Ga7InTeSe7 (P3m1, No. 156), neutral Vac_Se center (site 6 of 7), relative to the pure elements, supercell of 48 atoms
functional: rVV10
formation enthalpy: 2.78 eV

InPt7 (Fm-3m, No. 225)
functional: DFT (PBEsol)
density of states within about 0.4 eV of the Fermi energy: 1.013 states/eV per atom

Y3AuAl3Si2 (P-62m), (10-10) surface, 17.9 Å film
functional: DFT-LDA
calculated electronic band gap: 0.00 eV

Al3Pd (Pnma, No. 62)
functional: DFT (PBEsol)
density of states within about 0.4 eV of the Fermi energy: 0.279 states/eV per atom

purple plague (AuAl2) (Fm-3m), Pb substituting for Al, 1 in 16
functional: rSCAN
density of states within about 0.4 eV of the Fermi energy: 0.267 states/eV per atom

Ni2ZnAl2 (P-3m1)
functional: DFT (PBEsol)
C33: 288.0 GPa
C44: 75.27 GPa
ν_VRH: 0.282
speed of sound (longitudinal, polycrystalline): 6.331 km s⁻¹
transverse acoustic velocity v_T in polycrystalline form: 3.486 km s⁻¹
Debye temperature Θ_D from the average sound velocity: 486.4 K

lead polonide (PbPo) (Fm-3m, No. 225)
functional: DFT (r2SCAN)
lattice constant a: 6.667 Å
mass per unit volume: 9.329 g/cc
average nearest-neighbor distance ⟨d_NN⟩: 3.333 Å
minimum nearest-neighbour distance: 3.333 Å
experiment: a = 6.59 Å (NaCl type, 298 K), density 9.6 g/cm³ (halite)

Ga4Ti2La (I4/mmm, No. 139)
functional: DFT (PBEsol)
average volume per atom: 18.1 Å3/atom

NiB4 (R-3m, No. 166), (11-20) surface, 10.1 Å thick
functional: HSE12s
density of states within about 0.2 eV of the Fermi energy: 0.149 states/eV per atom

BiAg2BaAs (P4/nmm, No. 129), (1 0 0) surface, 7.0 Å thick
functional: HSEsol
remark: doubtful: it includes the strain energy of another functional's geometry
specific surface energy: 0.69 J/m^2

Pb3S2Se (Immm), (100) surface, 10.5 Å film
functional: DFT (r2SCAN)
valence band maximum below the vacuum level: 4.45 eV

Ti8Ta2Al4C5Cl (Pm), close pair
functional: DFT (r2SCAN)
remark: doubtful
defect–defect interaction energy (negative if attractive): 0.135 eV

VSiSb (P4/nmm, No. 129)
functional: DFT (r2SCAN)
lattice constant a: 3.542 Å
lattice constant c: 7.804 Å

Cu4Au3Rh (C2/m, No. 12)
functional: DFT (r2SCAN)
density of states within about 0.2 eV of the Fermi energy: 0.309 states/eV per atom

BaSb3 (C2/m, No. 12), Si_Sb center (3-fold site), 1 out of 24
functional: N12
remark: doubtful: it includes the strain energy of another functional's geometry
substitutional energy: 0.71 eV

macedonite (lead titanium oxide), Re_Pb center, 1 out of 8
functional: HISS
remark: doubtful
calculated widest gap in the density of states around E_F: 1.446 eV

PdTe2 (P-3m1), Ag substituting for Pd, 1 in 9
functional: hybrid DFT (HSE06)
substitutional energy: 1.44 eV

Bi2RbCsS4 (C2, No. 5), (1 0 0) surface, 11.8 Å thick
functional: mBEEF
valence band maximum below the vacuum level: 5.28 eV

D011 nickel trialuminide, Zn_Ni center, 1 out of 8
functional: PET-OMat-S (machine-learned potential)
substitutional energy: 2.09 eV

silver difluoride (AgF2) (I4/mcm, No. 140), (1 0 1) surface, 3.7 Å thick
functional: vdW-DF-cx
specific surface energy: 0.42 J/m^2

Ga3P2As (P3m1, No. 156), In_Ga center (site 2 of 6), 1 out of 24
functional: PET-OMat-S (machine-learned potential)
substitutional energy: 0.43 eV

Cu4YAs2 (P42/mnm, No. 136), (1 0 0) surface, 7.3 Å thick
functional: DFT (r2SCAN)
average nearest-neighbor distance ⟨d_NN⟩: 2.487 Å
film thickness measured between the outermost atomic centers: 6.692 Å
minimum nearest-neighbour distance: 2.358 Å

GaZn2Ag (P4/mmm, No. 123), (1 1 0) surface, 4.8 Å thick
functional: r²SCAN+D4+SOC
remark: doubtful
work function Φ: 4.44 eV

YHSe2, free-standing 2D crystal
functional: DFT (PBEsol)
valence band maximum below the vacuum level: 5.91 eV